Computed values

At the LDA level, B1 CdTe (remark: doubtful: it includes the strain energy of another functional's geometry) shows an energy relative to zinc blende of 100.6 meV atom⁻¹.